At the PBE+D3 level, Bi2Cd3S2Cl8 (C2/m, monoclinic) shows a transverse speed of sound in a polycrystal of 1.568 km/s and an elastic Debye temperature of 174.8 K.
According to PBE+D3(BJ), AgInCuSn (Pmn21) (+3.6% shear strain between [100] and [010]) has a density of states within about 0.2 eV of the Fermi level of 0.359 states/eV per atom.
At the r2SCAN level, Pt3CoFe3 (Cm, monoclinic) shows a net moment of 1.70 μB/atom.
At the WC level, Mo2W2TiHf (Imm2, orthorhombic) ((001) plane strained biaxially by -2%) shows a calculated band gap of 0.00 eV.
According to PBE+D3(BJ), NbInP2I2 (P2/m, monoclinic) has an energy of formation of -0.13 eV/atom.
At the PBEsol level, WGeO4 (Cmmm, orthorhombic) shows a lowest optical phonon at the zone centre (negative if imaginary) of 107.4 cm⁻¹.
At the PBE+D3(BJ) level, In3NSb2 (Immm, orthorhombic) shows a density of states within about 0.2 eV of the Fermi level of 0.336 states/eV per atom.
At the PBEsol level, W2HgCdO8 (P2, monoclinic) shows a volume of 12.8 Å³/atom.